Computed values

According to PBE+D3(BJ), monoclinic Ge₃SiC (space group No. 8) (remark: doubtful: it includes the strain energy of another functional's geometry) has a mixing energy relative to Ge₃Si₂ and Ge₃C₂ in the Cm structure of -1.625 meV/atom.